Computed values

Compound	Case	Method	Remark	Outward kinetic energy left to the H once it has escaped (estimated after a recoil of 3.683 eV) [eV]	Outward kinetic energy left to the H once it has escaped (estimated after a recoil of 5.173 eV) [eV]
initially bare Si(100), with buckled dimers (p(2×2)), then modified (added HCl: 0.8 per nm²)	recoil ejection of H from the surface, kick along the outward normal to the H atom, which has 1 H-Si bond to the surface and lies 0.49 Å below the highest atom, 1.18 nm² cell at 0 K	r²SCAN molecular dynamics	not checked against measurements	0.09	1.63